Computed values

At the r2SCAN+U level, triclinic CaLa2FeO6 [P-1] shows a bulk modulus B0 of 140 GPa. At the r2SCAN meta-GGA level, orthorhombic CuInGa2 [Cmcm] shows a bulk modulus B0 of 73 GPa. At the r2SCAN meta-GGA level, LaTi2Co2 [I4/mmm] shows a bulk modulus B0 of 110 GPa. According to r2SCAN+rVV10, monoclinic AgMgInSe3 [Cm] has a bulk modulus B0 of 52 GPa. At the r2SCAN meta-GGA level, orthorhombic CuAu6Al2 [Fmmm] shows a bulk modulus B0 of 145 GPa. According to r2SCAN meta-GGA, Cu5Zn4Te3O18 [C2/c] has a bulk modulus B0 of 135 GPa. According to r2SCAN meta-GGA, Sc2HfS4 [Cmmm] has a bulk modulus B0 of 79 GPa. At the r2SCAN meta-GGA level, monoclinic Mg3ZnO4 [Cm] shows a bulk modulus B0 of 130 GPa.